DFT results

rhombohedral Rb6OBr4 (R-3c) was studied in r²SCAN+rVV10, where its shear modulus equals 9.0 GPa, its modulus of elasticity equals 22.5 GPa, its Poisson ratio (ν) equals 0.25, its density ρ equals 3.58 g cm⁻³, its bulk modulus (K) equals 14.8 GPa and its Ranganathan–Ostoja-Starzewski anisotropy index equals 0.26.